Crystal; Space group; Case; Theory; Remark; Result
As1 Bi1 Mg2 O6 (110) surface; Cmcm; -; r²SCAN; -; surface energy 0.94 J/m2
Hf1 Mg4 N4; Cmcm; V_N×; r²SCAN; unsure; change of the net moment by a vacancy 0.00 μB
half-Heusler MgCuSn (111) surface; -; -; r²SCAN; -; surface energy 0.98 J/m2
As8 Ge15 P24 Ti1 Zn16; P1; -; r²SCANh; -; "computed band gap with spin-orbit coupling 1.37 eV; density 4.46 g/cm³; energy above competing phases 26 meV/atom"
N3 Y4; C2/m; -; r²SCAN; -; net moment 0.00 μB/atom
Ta1 Te5; Cmcm; -; r²SCAN; -; net moment 0.00 μB/atom
Sb2 Se2 Te1; R-3m; -; HSE06; -; computed band gap 0.79 eV
Ce2 Zn1; I4/mmm; -; r²SCAN; -; "density 6.86 g/cm³; energy above competing phases 48 meV/atom; cohesive energy 3.27 eV/atom; states at Fermi level 1.45 per eV per atom"
Hf1 O6 Ti2; C2/m; -; r²SCAN; -; "electronic permittivity 5.36; lowest optical vibration at Γ -100 cm⁻¹; highest vibration at Γ, with the longitudinal shift 875 cm⁻¹"
Be3 O4 Sr1 (10-10) surface; P-62c; -; the study of adsorption in HSE06+D4 (starting from r²SCAN's structures); -; adsorption energy of NH3 by HSE06+D4 -0.97 eV
rock-salt VC; Fm-3m; neutral C vacancy; r²SCAN; -; change of the net moment by a vacancy 0.00 μB
ZrRhSb; F-43m; (331) surface; r²SCAN+rVV10; may be polar; surface energy 2.12 J/m2